At the PBEsol level, Rh on W's site at the ⟨100⟩ edge dislocation in W (Im-3m) (Burgers vector ⟨100⟩, line along ⟨011⟩, glide plane (011), one defect per 8.9 Å of line) shows a d_NN(Rh) at the dislocation core of 2.56 Å, a Löwdin atomic charge of Rh at the dislocation core of 0.21 e, a distance from the dislocation core center to the most stable site of 1.7 Å and a percentage excess in Voronoi volume at its preferred site in the pristine core of -5.7 %.

According to r2SCAN, Rh interstitial in a-ZrSiO4 (total cell charge +3, mean over cells of the lowest-energy site) (remark: this method missed its lab check; a learned potential made the glass) has a distance between Rh and the closest atom of 1.98 Å.